Calculated properties

formula, system, functional, result
β-Si3N4(0001) with respective NH2 and NH surface densities of 6.0 and 6.0 nm⁻², "reaction N-Ta(NtBu)(NEt2)2* + NH3 + NH3 → N-Ta(NtBu)(NH2)(NEt2)* + HNEt2 + NH3 (co-reactant's ligand exchange; following N-H* + Ta(NtBu)(NEt2)3 → N-Ta(NtBu)(NEt2)2* + HNEt2; the grafted Ta is bonded to one NH of the surface), 1.50 nm² supercell", HSE06-D3(BJ)//r2SCAN+rVV10, calculated thin-slab band gap with surface states for the starting surface 4.08 eV; top of the slab's occupied states referenced to vacuum before the step -4.87 eV; slab LUMO energy relative to vacuum before the reaction step -0.79 eV; calculated thin-slab band gap including surface states at the transition state 3.90 eV; calculated electronic gap of the thin slab model with its surface states following the reaction and release of any volatile product 4.25 eV; post-reaction HOMO level of the slab relative to E_vac (any gaseous by-product removed) -5.21 eV
α-cristobalite SiO2(101) with 4.9 single silanols per nm², "etch step (*O)3SiF + HF(g) → (*O)2SiF2 + *OH (HF breaking the Si-O back bond; biaxially strained by +2%), 1.70 nm² cell", HSE06-D3(BJ)//r2SCAN+rVV10, "calculated electronic band gap of the thin slab prior to the step, with surface states included 7.63 eV; highest occupied orbital energy of the initial slab on the absolute vacuum scale -9.05 eV; lowest unoccupied level of the slab relative to the vacuum level before reaction -1.42 eV; calculated band gap of the thin slab at the transition state, including surface states 7.56 eV; calculated energy gap Eg of the thin slab with its surface states after reaction, before product desorption 7.53 eV"